Calculated properties

Sr₆TaO₈ (Fm3̄m), Ca_{Sr}, 1-in-12 replacement
functional: r2SCAN+SOC
D(E) averaged from about 0.4 eV below to about 0.4 eV above EF: 0.281 states/eV per atom

Zr₅BN₄ (I4/m), Ti_{Zr} (next to 1 B and 5 N), 1-in-15 replacement
functional: optB88-vdW
D(E) averaged from about 0.4 eV below to about 0.4 eV above EF: 0.297 states/eV per atom

Ca₂PdAl₃ (R3̄m), Ga_{Al}, 1-in-12 replacement
functional: HSE06 hybrid DFT
D(E) averaged from about 0.4 eV below to about 0.4 eV above EF: 0.393 states/eV per atom

Hf₃Zr₃In (P6₃/m), Hf_{In}×, calculated in a cell of 28 atoms
functional: r2SCAN meta-GGA
D(E) averaged from about 0.4 eV below to about 0.4 eV above EF: 0.915 states/eV per atom

MnSnSe₄ (P1̄)
functional: rVV10
remark: doubtful: it relaxed to a cell whose proportions differ from the given one's by over 8%
D(E) averaged from about 0.4 eV below to about 0.4 eV above EF: 0.401 states/eV per atom
near-EF spin polarization: -5.48 %
G_VRH: 16.65 GPa
E_VRH: 43.73 GPa
largest on-site spin moment: 2.934 Bohr magnetons
ν (Hill average): 0.314

Fe₁₁Co₅ (P4/mmm), V_{Fe}× (site 2 of 4), calculated in a cell of 32 atoms
functional: DFT (PBEsol)
D(E) averaged from about 0.4 eV below to about 0.4 eV above EF: 0.701 states/eV per atom
near-EF spin polarization: -12.92 %
total spin moment per cell: 70.6 Bohr magnetons
largest on-site spin moment: 2.738 Bohr magnetons

NbPt₁₂Al₃ (P4/mmm), Cd_{Al} (site 2 of 2), 1-in-6 replacement
functional: r2SCAN meta-GGA
D(E) averaged from about 0.4 eV below to about 0.4 eV above EF: 0.485 states/eV per atom

CuAuO₂ (I4₁22), Ni_{Au}, 1-in-8 replacement
functional: DFT (PBEsol)
D(E) averaged from about 0.4 eV below to about 0.4 eV above EF: 0.487 states/eV per atom

Sr8Sb5S (I-4), neutral Sb vacancy (site 1 of 2), 28-atom cell
functional: HSE06 hybrid DFT
remark: doubtful: the average over energy may be far from the value at the Fermi level itself, and can even change the other way
D(E) averaged from about 0.4 eV below to about 0.4 eV above EF: 0.100 states/eV per atom

Pt₃Ni₂CuAl₉ (P3m1)
functional: HISS
D(E) averaged from about 0.4 eV below to about 0.4 eV above EF: 0.156 states/eV per atom

Pt7Cu (Fm-3m)
functional: HSE06 hybrid DFT
D(E) averaged from about 0.4 eV below to about 0.4 eV above EF: 0.845 states/eV per atom

YPd₉In₂ (P4/mmm), V_{Pd}× (site 2 of 4), calculated in a cell of 24 atoms
functional: DFT (PBEsol)
D(E) averaged from about 0.4 eV below to about 0.4 eV above EF: 0.648 states/eV per atom

MgNbRuNi (F4̄3m)
functional: revTPSS
D(E) averaged from about 0.4 eV below to about 0.4 eV above EF: 0.770 states/eV per atom

FePt3 (P4/mmm), Na substituting for Fe, 1 in 8
functional: DFT (PBEsol)
D(E) averaged from about 0.4 eV below to about 0.4 eV above EF: 0.886 states/eV per atom
near-EF spin polarization: -3.04 %
total spin moment per cell: 4.4 Bohr magnetons
largest on-site spin moment: 3.314 Bohr magnetons

Zr₄InN₃ (P6₃/mmc), V_{N}× (site 1 of 2), calculated in a cell of 48 atoms
functional: r2SCAN meta-GGA
D(E) averaged from about 0.4 eV below to about 0.4 eV above EF: 0.321 states/eV per atom

IrCuZn₆ (Pmm2), Ir_{Zn}× (site 3 of 4), calculated in a cell of 32 atoms
functional: DFT (PBEsol)
D(E) averaged from about 0.4 eV below to about 0.4 eV above EF: 0.344 states/eV per atom

Pd₅In (R32), Ag_{Pd} (next to 2 In and 10 Pd), 1-in-20 replacement
functional: r2SCAN meta-GGA
remark: doubtful
D(E) averaged from about 0.4 eV below to about 0.4 eV above EF: 0.742 states/eV per atom

Ag₂Cu₂Al₃ (R3m), Pd_{Cu} (next to 6 Al and 6 Cu), 1-in-8 replacement
functional: HSE06 hybrid DFT
D(E) averaged from about 0.4 eV below to about 0.4 eV above EF: 0.237 states/eV per atom

Cs3NaLa2Ru2O12 (P-4m2)
functional: N12
D(E) averaged from about 0.4 eV below to about 0.4 eV above EF: 0.549 states/eV per atom
enthalpy of mixing ΔH_mix from the Fm3̄m end members Cs₂LaRuO₆ and Na₂LaRuO₆: 1.136 meV atom⁻¹

Mn3Fe3Ni (R3m)
functional: DFT (PBEsol)
remark: doubtful
D(E) averaged from about 0.4 eV below to about 0.4 eV above EF: 1.205 states/eV per atom
near-EF spin polarization: 14.64 %
largest on-site spin moment: 2.297 Bohr magnetons

TaNb3Co8 (P3m1)
functional: r2SCAN+rVV10
D(E) averaged from about 0.4 eV below to about 0.4 eV above EF: 1.175 states/eV per atom
near-EF spin polarization: -16.82 %
largest on-site spin moment: 1.764 Bohr magnetons

In₂AlN₂As (Imm2), Hg_{In}, 1-in-10 replacement
functional: HSE06 hybrid DFT
D(E) averaged from about 0.4 eV below to about 0.4 eV above EF: 0.076 states/eV per atom

ordered W₀.₈Mo₀.₂C (P6̄m2)
functional: DFT (PBEsol)
D(E) averaged from about 0.4 eV below to about 0.4 eV above EF: 0.179 states/eV per atom
G_VRH: 289.0 GPa
E_VRH: 699.5 GPa
elastic stiffness constant C11: 720.6 GPa
elastic stiffness constant C12: 238.2 GPa
elastic stiffness constant C13: 187.6 GPa

MgAgF₄ (P2₁/c), V_{Ag}×, calculated in a cell of 24 atoms
functional: r2SCAN-L
D(E) averaged from about 0.4 eV below to about 0.4 eV above EF: 0.374 states/eV per atom

trivanadium tetrasulfide (P6₃/m)
functional: OFR2
D(E) averaged from about 0.4 eV below to about 0.4 eV above EF: 0.547 states/eV per atom

ordered Zr₀.₅Ti₀.₅Sb (P2₁)
functional: HSE06 hybrid DFT
D(E) averaged from about 0.4 eV below to about 0.4 eV above EF: 0.409 states/eV per atom

NbIr (Pmma), Au_{Nb} (site 2 of 2), 1-in-12 replacement
functional: DFT (PBEsol)
D(E) averaged from about 0.4 eV below to about 0.4 eV above EF: 0.757 states/eV per atom

SrMg2Ag9 (C2/m)
functional: HSE06 hybrid DFT
D(E) averaged from about 0.4 eV below to about 0.4 eV above EF: 0.275 states/eV per atom

HfTa3V8 (P3m1), neutral Ta-on-V antisite (site 3 of 4), 36-atom cell
functional: HSE06 hybrid DFT
D(E) averaged from about 0.4 eV below to about 0.4 eV above EF: 0.915 states/eV per atom

Sr₂AgCu₃P₄ (C222), Au_{Cu} (5-fold site), 1-in-9 replacement
functional: BEEF-vdW
D(E) averaged from about 0.4 eV below to about 0.4 eV above EF: 0.363 states/eV per atom

Y₄Zn₃Al (Pmmm), Zr_{Y} (next to 2 Al and 6 Zn), 1-in-16 replacement
functional: optB88-vdW
D(E) averaged from about 0.4 eV below to about 0.4 eV above EF: 0.810 states/eV per atom

Mn₂FeCo (Pmm2), Re_{Mn} (next to 2 Co, 4 Fe and 6 Mn), 1-in-16 replacement
functional: DFT (PBEsol)
D(E) averaged from about 0.4 eV below to about 0.4 eV above EF: 1.194 states/eV per atom